crystal & space group & system & experiment & method & remark & result \\
\hline
tetragonal NiPt4S5 (nickel platinum sulfide) & No. 131 & temperature: 300 & - & r2SCAN meta-GGA & - & LTC in the direction of easiest heat flow at room temperature from the phonon Boltzmann equation at the r2SCAN level 46.66 W/m·K; isotope-pure κph at room temperature, averaged over directions (BTE, r2SCAN) 36.99 W/m·K; 4-phonon to total scattering rate ratio for heat-carrying modes (phonon BTE, r2SCAN, 300 K) 7.0 %; phonon mean free path at 50% cumulative lattice thermal conductivity at room temperature (BTE, r2SCAN) 133.3 nm; phononic thermal conductivity κph parallel to the crystallographic a axis at room temperature from the BTE at the r2SCAN level 46.66 W/m·K; κ_lat,b (300 K, BTE, r2SCAN) 46.66 W/m·K \\
tetragonal RbTlCu2Ge2S6 & No. 103 & - & - & HSE06 hybrid DFT & - & formation enthalpy -0.57 eV atom⁻¹ \\
CaFe2O4-type CaGa2O4 & - & - & - & r2SCAN meta-GGA & - & formation enthalpy -2.44 eV atom⁻¹ \\
hexagonal intermetallic MnBe3 & No. 194 & (20-21)-oriented surface & - & r2SCAN meta-GGA & - & surface energy 2.29 J/m² \\
monoclinic CuAlSi2As4 & No. 7 & (010)-oriented surface & - & r2SCAN meta-GGA & - & IP 5.13 eV \\
orthorhombic YMg3Hf12C4N12 & No. 42 & - & - & r2SCAN meta-GGA & - & magnetic moment per atom 0.00 μ_B/atom \\
rock-salt ScS & Fm-3m & - & - & r2SCAN meta-GGA & - & TD-DFT optical penetration depth δp at λ = 30.4 nm 11.2 nm; TD-DFT optical penetration depth δp at λ = 58.4 nm 13.6 nm; TDDFT reflectance at 30.4 nm 1.3 %; TDDFT reflectance at 58.4 nm 18.8 % \\
trigonal Tm15H4O15F11 & No. 156 & - & - & HSE06 hybrid DFT & 4f levels left out & computed energy gap 3.87 eV \\
VS & P63/mmc & - & formation enthalpy = -188 kJ/mol, or -0.974 eV/atom (B8, 298 K) & r2SCAN meta-GGA & - & formation enthalpy -1.31 eV atom⁻¹ \\
orthorhombic CuZnVO4 (copper zinc vanadium oxide) & No. 20 & - & - & Boltzmann equation in r²SCAN+U & - & average phonon linewidth-to-frequency ratio at room temperature from the Boltzmann transport equation with r2SCAN+U 10.77 % \\
triclinic MnTiSiO5 & No. 2 & - & - & r²SCAN+U & - & density 3.81 g/cc \\
cubic intermetallic Li3Pd & No. 225 & (111)-oriented surface & - & r2SCAN meta-GGA & - & surface energy 0.70 J/m² \\
hexagonal Ba3BN3 & No. 176 & temperature: 300 & - & Boltzmann equation in PET-MAD, on a structure that the potential relaxed and DFT didn't & - & average phonon thermal conductivity at room temperature from Boltzmann transport with an ML potential 1.07 W/m·K; largest principal value of the lattice thermal conductivity tensor at room temperature (machine learning interatomic potential, phonon BTE) 1.48 W/m·K; lowest directional lattice thermal conductivity at room temperature from the Boltzmann transport equation with a machine-learning interatomic potential 0.87 W/m·K; lattice thermal conductivity anisotropy ratio κ_max/κ_min at room temperature (BTE, machine-learned potential) 1.70; average lattice thermal conductivity without isotope scattering at room temperature from the Boltzmann transport equation with a machine-learned interatomic potential 1.08 W/m·K; mode-averaged relative phonon linewidth ⟨Γ/ω⟩ (MLFF + BTE, 300 K) 7.19 % \\
orthorhombic Si & No. 74 & - & Si (phase not stated): electron mass = 0.19 m_e (smallest effective mass) & r²SCAN, without spin-orbit coupling, over all directions & - & electron band mass 0.32 m0 \\
tetragonal K8ZnTe2Se4 & No. 82 & - & - & r²SCAN with independent particles and HSE06's gap, where absorption reaches 1 per μm & by direct transitions alone, 1.07 eV above the indirect gap & photon energy at which the absorption coefficient reaches 1 μm⁻¹ 1.94 eV \\
PaB12 & P63/mmc & (20-21) surface & - & r2SCAN meta-GGA & - & surface energy 2.56 J/m² \\